- HoCdMnScO₆ (P1̄): r²SCAN+U theoretical density 7.04 g/cm³, signed distance to the hull of all other phases (positive above) 19 meV atom⁻¹